Within PBEsol, K2PdC2 [P-3m1] (-2.25% biaxial strain in the (10-10) plane) (remark: doubtful) is found to have a hole effective mass (harmonic mean over directions) of 0.651 m_e.
monoclinic tungsten trioxide [P21/c] (+2% uniaxial strain along [010], other dimensions held) was studied in PBEsol (remark: doubtful), where its hole effective mass (harmonic mean over directions) equals 1.701 m_e.